Co substituting for Ni at the coincidence interface of NiAl(110) with Ta-terminated WC-type TaN(0001), substituting for Ni 3.1 Å from the interface plane, one solute atom per 1.51 nm², matched at 13:20 surface cells, rotated by 16.1°, TaN strained by 1.5% and -0.6% | r2SCAN meta-GGA (remark: not checked against measurements; an idealized interface, with no sites tried inside the TaN) | E_seg vs. substitutional solute in bulk NiAl (E_seg < 0: segregation favored): -0.01 eV
substitutional Ru on the Ni sublattice at the NiAl(110)/N-terminated wurtzite AlN(000-1) coincidence interface, most open Ni site, solute density 1/0.93 nm⁻², coincidence cell 8:11, twist 12.4°, ε(AlN) = 3.7%, -2.7% | r2SCAN meta-GGA (remark: not checked against measurements; an idealized interface, with no sites tried inside the AlN) | E_seg vs. substitutional solute in bulk NiAl (E_seg < 0: segregation favored): 0.78 eV
Ta substituting for Al at the Σ3 (111)[1-10] symmetric tilt grain boundary in NiAl with the CsCl structure, solute coverage of one atom per 0.57 nm² | RPBE (remark: not checked against measurements) | lowest segregation energy, referenced to a substitutional site in bulk NiAl (negative values favour segregation): -0.59 eV